Calculated properties

GeSi5 in P3m1, +1% biaxial strain parallel to (0001) by PBE → cell length a 3.925 Å, c-axis length 19.22 Å, ρ_calc 2.759 g/cm^3, mean nearest-neighbor separation 2.395 Å, shortest Ge–X distance (X in the first shell) 2.414 Å, longest Ge–X distance (X = first-shell neighbor) 2.446 Å
GeSc2SeTe3 in Imm2, +1.5% biaxial strain in the (100) plane by PBE → cell length a 5.791 Å, cell length b 5.976 Å, c-axis length 11.67 Å, ρ_calc 5.132 g/cm^3, mean nearest-neighbor separation 2.784 Å, shortest Se–X distance (X in the first shell) 2.567 Å